Simulation summary

r²SCAN gives the (100) face of monoclinic Pb2O3 (lead sesquioxide) in #14 a surface energy of 0.41 J/m².
r2SCAN+rVV10 with HSE06 band edges predicts that tetragonal Y2BiO2(101) on a monoclinic BiVO4(010) substrate (remark: this method failed a lab check: a barrier's change between two metals on one substrate) has an n-type barrier height of 0.204 eV and a p-type barrier height of 2.93 eV.
r2SCAN+rVV10 gives tetragonal CuAlSe2(110) with a cubic CdTe(110) overlayer a separation work of 0.315 J/m², a closest atomic contact across the interface of 2.69 Å and an interface dipole potential step ΔV of -0.575 eV.
r2SCAN+rVV10 predicts that tetragonal LaCuOS(001) with a cubic Al(100) overlayer (remark: this method failed a lab check: work of separation) has a separation work of 2.11 J/m².
HSE06 + SOC gives GaAs/AlAs on GaAs0.25P0.75(001) a band offset CBM(AlAs) − CBM(GaAs) of -0.356 eV, a band offset VBM(GaAs) − VBM(AlAs) of 0.622 eV, a computed energy gap of GaAs of 1.44 eV and a computed energy gap of AlAs of 1.71 eV. Experiment gives the interface of AlAs with GaAs a valence band offset of 0.55 eV (in size). Experiment gives the interface of GaAs with AlAs a conduction band offset of 0.29 eV (AlAs's edge is the higher, 300 K).
r²SCAN predicts that a Sr contact on SiGe(110) has an areal energy density of the interface of -0.829 J/m².
r2SCAN+rVV10 predicts that tetragonal HfO2(100) with a hexagonal ZnO(11-20) overlayer, fit 2 has a separation work of 1.47 J/m², a closest atomic contact across the interface of 1.84 Å and an interface dipole potential step ΔV of 0.954 eV.
r²SCAN gives orthorhombic HfZr2N in #20 a formation energy per atom of -1.04 eV atom⁻¹.
r2SCAN+rVV10 predicts that orthorhombic CaSnO3(001) with a cubic YPt3(110) overlayer, fit 2 (remark: this method failed a lab check: work of separation) has a separation work of 2.55 J/m².
r2SCAN+rVV10 gives tetragonal CuInSe2(101) with an orthorhombic MgTe2O5(110) overlayer a separation work of 0.542 J/m², a closest atomic contact across the interface of 2.18 Å and an interface dipole potential step ΔV of -0.546 eV.
r2SCAN+rVV10 predicts that monoclinic ZrMo2O8(001) with a hexagonal Ti(10-11) overlayer, fit 2 has a closest atomic contact across the interface of 1.81 Å and an interface dipole potential step ΔV of -0.905 eV.
r2SCAN+rVV10 with HSE06 band edges gives monoclinic SrBiO3(10-1)/cubic FeSi(110) a band offset VBM(SrBiO3) − VBM(FeSi) of -0.443 eV and a band offset CBM(SrBiO3) − CBM(FeSi) of -0.809 eV.
r²SCAN predicts that orthorhombic Ti3Sn has a total magnetic moment per atom of 0.00 μ_B/atom.
HSE06 + SOC gives the interface of Zn0.75Cd0.25S0.5Te0.5 with Hg0.5Zn0.5S0.3125Se0.6875 on a (110) ZnSe substrate a band offset CBM(Hg0.5Zn0.5S0.3125Se0.6875) − CBM(Zn0.75Cd0.25S0.5Te0.5) of -1.05 eV, a band offset VBM(Zn0.75Cd0.25S0.5Te0.5) − VBM(Hg0.5Zn0.5S0.3125Se0.6875) of 0.162 eV, a computed energy gap of Zn0.75Cd0.25S0.5Te0.5 of 1.89 eV and a computed energy gap of Hg0.5Zn0.5S0.3125Se0.6875 of 1.01 eV.
r2SCAN+rVV10 predicts that cubic MgAu(110) with a rhombohedral B13C2(01-12) overlayer has a separation work of 2.77 J/m², a closest atomic contact across the interface of 2.14 Å and a work function of B13C2 minus that of MgAu of 1.24 eV.
r2SCAN+rVV10 gives monolayer HfS2 on PdBi2 an ideal work of separation (unrelaxed) of 0.412 J/m², an interface distance d of 3.25 Å, a work function Φ of the contact of 3.80 eV and a change in vacuum level upon adsorption of the 2D material of 1.28 eV.
r2SCAN+rVV10 predicts that monolayer WSi2N4 on Ag(110) has an ideal work of separation (unrelaxed) of 0.422 J/m², an interface distance d of 2.92 Å, a work function Φ of the contact of 4.20 eV and a change in vacuum level upon adsorption of the 2D material of -0.809 eV.
r2SCAN+rVV10 gives cubic MgAg(110) with an orthorhombic Y4C5(010) overlayer a separation work of 1.66 J/m², a closest atomic contact across the interface of 2.14 Å and a work function of Y4C5 minus that of MgAg of -1.24 eV.
r2SCAN+rVV10 gives tetragonal CuGaSe2(101) with a monoclinic MgWO4(010) overlayer a separation work of 0.404 J/m², a closest atomic contact across the interface of 2.01 Å and an interface dipole potential step ΔV of -0.528 eV.
r2SCAN+rVV10 gives cubic PbSe(100) with a cubic Al(100) overlayer, fit 2 (remark: this method failed a lab check: work of separation) a separation work of 0.683 J/m².
r2SCAN+rVV10 predicts that orthorhombic CsPbBr3(010) with a tetragonal LaSF(101) overlayer, fit 2 has a separation work of 0.802 J/m², a closest atomic contact across the interface of 2.65 Å and an interface dipole potential step ΔV of -0.383 eV.
r2SCAN+rVV10 with HSE06 band edges gives cubic Cu(111) on a rhombohedral CuGaO2(01-12) substrate (remark: this method failed a lab check: a barrier's change between two metals on one substrate) an n-type barrier height of 0.931 eV and a p-type barrier height of 1.51 eV.
r2SCAN+rVV10 predicts that ZrSiTe/single-layer MoSe2 has an ideal work of separation (unrelaxed) of 0.297 J/m², an interface distance d of 3.56 Å, a work function Φ of the contact of 4.90 eV and a change in vacuum level upon adsorption of the 2D material of 0.0565 eV.
r2SCAN+rVV10 gives tetragonal BAsO4(100) with a cubic Cu(111) overlayer (remark: this method failed a lab check: work of separation) a separation work of 0.683 J/m².